Computed values

Q: What does r2SCAN meta-GGA give for the 197Au Mössbauer spectrum of Ag3Au3Al2 (P-62m)?
A: The Au quadrupole splitting is -1.24 mm/s, the zz component of the Au electric-field-gradient tensor in its principal axis system is -10.8 ×10²¹ V/m² and the Au-site field-gradient asymmetry parameter is 0.72.

Task: estimate the r²SCAN with HSE06 band edges result for Re on the Mo site (ReMo) in MoMgN2 (P63/mmc) (under the most favorable growth conditions for the defect).
Answer: formation energy at the VBM for charge state +1 -0.07 eV and formation energy at the VBM for charge state 0 1.12 eV

Task: estimate the r2SCAN meta-GGA result for iridium-193 Mössbauer spectra of IrNiY2 (P21/m).
Answer: Ir quadrupole splitting 2.40 mm/s, zz component of the Ir electric-field-gradient tensor in its principal axis system 15.1 ×10²¹ V/m² and Ir-site field-gradient asymmetry parameter 0.47

Task: estimate the r²SCAN + SOC result for AlMnVC (P-3m1).
Answer: magnetocrystalline anisotropy constant 0.014 MJ/m³ and E_MCA 0.0039 meV per magnetic atom

Q: What does r2SCAN meta-GGA give for ordered AuGaSe1.5S0.5 (C2)?
A: The RMS atomic displacement (Au, a axis, 298 K) is 0.146 Å, the rms vibrational amplitude of Au in the b direction at 298 K is 0.139 Å, the square root of the c-axis mean-square displacement (MSD) of Au at 298 K is 0.177 Å, the RMS atomic displacement (Ga, a axis, 298 K) is 0.122 Å, the rms vibrational amplitude of Ga in the b direction at 298 K is 0.110 Å and the square root of the c-axis mean-square displacement (MSD) of Ga at 298 K is 0.125 Å.

Q: What does r2SCAN meta-GGA give for NaCaSiO4H (P21) (at 300 kelvin)?
A: The C_v-weighted anharmonic phonon linewidth as % of frequency is 3.7.

Q: What does r²SCAN with HSE06 band edges give for interstitial Ge in β-Ge3N4 (P63/m) (in equilibrium with the phases into which the crystal would decompose) (remark: further charges may be stable)?
A: The formation energy at the VBM for charge state +4 is 0.13 eV and the formation energy at the VBM for charge state +3 is -0.40 eV.

Task: estimate the r2SCAN meta-GGA result for IrBaO3 (P63/mmc).
Answer: Ir quadrupolar coupling constant C_Q (absolute value) 509 MHz and highest Ir NQR frequency 254 MHz